Computed values

| Formula | Space group | Method | Result |
|---|---|---|---|
| CaSnF6 | Fm-3m | r2SCAN | elastic shear modulus 24.7 GPa; Young's modulus E 65.3 GPa; Poisson ratio 0.32; D_calc 3.03 g/cm^3; bulk modulus 61.7 GPa; elastic anisotropy index Aᵁ 8.0 |
| orthorhombic CoNi14Ru | Amm2, No. 38 | r2SCAN | bare plasma frequency ωpl 4.45 eV; root-mean-square Fermi velocity 2.81 ×10⁵ m/s; λ × ρ0 8.88 ×10⁻¹⁶ Ω m²; plasma frequency along the direction where it is lowest 3.99 eV; largest principal value of ωp 4.70 eV; resistivity–mean free path product along the best axis 7.63 ×10⁻¹⁶ Ω m² |
| monoclinic MnPaNpO6 | P21/c, No. 14 | r²SCAN+U | Mn 3d orbital occupancy per atom 5.1; normalized first moment of the occupied Mn 3d projected density of states about the VBM -2.19 eV; Pa 6d orbital occupancy per atom 1.5; normalized first moment of the occupied Pa 6d projected density of states about the VBM -3.96 eV; Pa 5f orbital occupancy per atom 1.4; normalized first moment of the occupied Pa 5f projected density of states about the VBM -2.51 eV |
| triclinic La5Ga4SnSb10 | P1, No. 1 | r²SCAN+rVV10 | La 5d projected DOS at the Fermi level (states/eV per La atom) 0.079; La 4f projected DOS at the Fermi level (states/eV per La atom) 0.041; Ga 4s projected DOS at the Fermi level (states/eV per Ga atom) 0.010; Ga 4p projected DOS at the Fermi level (states/eV per Ga atom) 0.051; Sn 5s projected DOS at the Fermi level (states/eV per Sn atom) 0.008; Sn 5p projected DOS at the Fermi level (states/eV per Sn atom) 0.042 |
| hexagonal Nb2GeB | P63/mmc, No. 194 | r2SCAN | B 2p orbital occupancy per atom 2.4; band center ε_2p − EF of occupied B states -2.94 eV |
| orthorhombic RbAg2Pb2F7 | Immm, No. 71 | r2SCAN | a-axis hole effective mass 0.89 m_e; mh* (∥ b) 1.2 m_e |
| CsTlPbF4 | I4mm | r2SCAN | ⟨q_Bader⟩(Cs) 0.91 e; ⟨q_Bader⟩(Tl) 0.85 e; ⟨q_Bader⟩(Pb) 1.56 e; ⟨q_Bader⟩(F) -0.83 e |
| hexagonal Sr2Mo3As3 | P-6m2, No. 187 | r2SCAN | imaginary dielectric function ε2 (interband only) at 3 eV 15; imaginary dielectric function ε2 (interband only) at 5 eV 12 |